* Li$_{2}$AgPd (space group Fm$\bar{3}$m, cubic): PW91 mean density of states in a window of roughly ±0.2 eV centred on E$_{F}$ 0.223 states/eV per atom, mean carrier speed at the Fermi energy 9.369 10⁵ m/s
* GaBNSb (11$\bar{2}$0) surface (space group R3m, rhombohedral), film thickness 7.0 Å: DFT (PBEsol) specific surface energy 0.50 J/m^2
* VPtSi, (110) thin film, ca. 8 Å thick, in the ordered crystal's own setting, outermost Si sites occupied by Nb: DFT (PBEsol) average nearest-neighbor distance 2.485 Å, thickness between the outermost atoms 6.752 Å, shortest interatomic distance between a substituted site and the remainder of the film 2.602 Å
* Cs$_{2}$SnBrClI$_{4}$ (space group I4mm, tetragonal): DFT (PBEsol) (remark: doubtful: the gap is so narrow that the bands may be inverted) m$_{e}$* 0.25 mₑ